DFT results

When RbBiS2 (R-3m) is calculated with HSE, the calculated direct gap Eg^dir is 2.45 eV, the density ρ is 5.18 g/cc and the energy above the lowest-energy combination of other phases is -42 meV atom⁻¹.
When RbTa2S4 (Pmm2) is calculated with r²SCAN, the density ρ is 5.83 g/cc, the cohesive energy is 5.46 eV per atom and the N(EF) is 0.313 per eV per atom.
When Li3FeN2 (lithium iron nitride) (Ibam) is calculated with r2SCANh, the r2SCANh band gap is 2.90 eV and the Eg,dir − Eg (r2SCANh) is 0.11 eV.
When LiBa2(BO3)F2 (Pmc21) is calculated with DD-r2SCANH with spin-orbit coupling, the calculated VBM–CBM gap is 7.48 eV.
We ran r²SCAN on Ca2MgCd2 (P4/mbm) and found that its total magnetic moment per atom is 0.00 Bohr magnetons per atom.
We ran r2SCAN+rVV10 on AsTe (Fm-3m) and found that its total magnetic moment per atom is 0.00 Bohr magnetons per atom.
When NdAl2Ge2 (P-3m1) is calculated with r²SCAN, the density ρ is 5.27 g/cc, the energy above the lowest-energy combination of other phases is -63 meV atom⁻¹ and the N(EF) is 0.33 per eV per atom.
We ran GGA-PBEsol on CaNiAl2 (Cmcm) and found that its total magnetic moment per atom is 0.00 Bohr magnetons per atom.
We ran r²SCAN on CaNb2B6 (P6/mmm) and found that its flat-surface solar absorptance is 43 %, its negative of the ratio of the real to the imaginary part of the permittivity at 800 nm is 0.00, its reflectance R at λ = 800 nm is 51 %, its visible light transmittance of a film 10 nm thick is 23 % and its reflectivity difference ΔR between polarisations at λ = 800 nm is 7 points.
When CaHf2S4 (P2/m) is calculated with r2SCAN, for the best-conducting or the mean polarisation, the energy ħω_pl of the lowest plasma resonance (highest-conductivity or mean polarisation) is 1.93 eV.
When RbB5C (P4mm) is calculated with r²SCAN, the E_form is -0.11 eV per atom.
We ran r²SCAN on K3Na(SO4)2 (P-3m1) and found that its static dielectric constant is 7.4.
We ran r2SCAN+rVV10 on CsSrAs (Pnma) and found that its E_form is -1.01 eV per atom.
We ran r²SCAN on InZrS2 (P63/mmc) and found that its E_form is -1.32 eV per atom.
When Ge2TeI2 (R-3m) is calculated with HSE, the calculated VBM–CBM gap is 1.68 eV.
When BNH (P3m1) is calculated with r2SCAN+D4, the calculated VBM–CBM gap is 5.94 eV.
We ran r²SCAN on orthorhombic BaNi2P4 and found that its E_form is -0.76 eV per atom.
We ran r2SCAN+D4 on BiTeBr (bismuth tellurobromide) (P3m1) and found that its V/N is 35.6 A^3/atom.
We ran DD-r2SCANH with spin-orbit coupling on NaLi3Zn2Cl8 (R-3m) and found that its calculated VBM–CBM gap is 7.64 eV.
When CaMnZnAs2 (P3m1) is calculated with r²SCAN, the hole effective mass in the heaviest direction is 0.90 m_e, the splitting between the top two valence bands at the VBM is 0.20 eV, the minimum CB to CB+1 separation ΔE_min around the CBM is 0.16 eV and the smallest energy separation to the next band among states near the valence band maximum is 0.14 eV.
We ran r2SCAN, averaged at 300 K on cubic sodium thioantimonate and found that its avg. mh* is 1.58 m_e.
When ZnTe (F-43m) is calculated with perturbation theory for the dielectric response (r2SCAN), the electronic dielectric constant used for the polaron calculation is 7.83.
We ran r²SCAN on Ca5Zn4Ga (P4/mmm) and found that its photon-energy span of the hyperbolic band is 0.00 eV, its C* value in CIELAB colour space is 5, its CIELAB L* is 78, its colour coordinate a* is -3, its CIE 1976 colour parameter b* is -4 and its minimum principal-axis plasma energy ħω_p,min is 5.35 eV.
When ThCu2Sn2 (P4/nmm) is calculated with r²SCAN, the calculated VBM–CBM gap is 0.00 eV.
We ran r2SCAN+rVV10 on Sr3OI3Cl (P-1) and found that its E_form is -2.42 eV per atom.
When BiGaO3 (R3c) is calculated with r²SCAN, the static dielectric constant is 37.9.
We ran r2SCAN+D4 on cinnabar-type mercury telluride and found that its density ρ is 8.66 g/cc and its energy above the lowest-energy combination of other phases is 23 meV atom⁻¹. Measurements on HgTe (F-43m) find a density of 8.081 g/cm³ (single crystal, 290 K).
We ran r2SCAN, from the optical spectrum on Cs3LiO (P63/mcm) and found that its free-carrier plasma frequency ωp is 2.39 eV.
We ran r2SCAN+rVV10 on Li2Br3O2(ClO2) (P1) and found that its V/N is 19.0 A^3/atom.
We ran r²SCAN on CsLuGaF7 (P4mm) and found that its V/N is 17.9 A^3/atom.
When RbAuBr4 (rubidium tetrabromoaurate) (P21/c) is calculated with G0W0 from r2SCAN (with r2SCAN's spin-orbit coupling added), the smallest direct bandgap in single-shot GW (G₀W₀) with spin–orbit effects is 3.27 eV and the calculated difference between the direct and fundamental band gaps (G0W0+SOC) is 0.03 eV.
We ran HSE on Ba2B3S6Br (R32) and found that its static dielectric constant is 6.4.